Computed values

Compound	System	Functional	Remark	E^f (q = +1), H-passivated site as reference [eV]	E^f (q = 0), H-passivated site as reference [eV]	E^f (q = -1), H-passivated site as reference [eV]
a Ge dangling bond (backed by three Ge) near the interface of GeO2 on Ge(110)	0.9 Å into the Ge from interface 1, Fermi level at the VBM of Ge, against H2 molecules	HSE	one site in one model; not checked against measurements	1.06	0.83	0.94
C dangling-bond defect with three C back-bonds near the SiO2/diamond(111) interface	0.9 Å into the diamond from interface 2, Fermi level at the VBM of diamond, against H2 molecules	HISS	one site in one model; not checked against measurements	2.13	2.27	6.01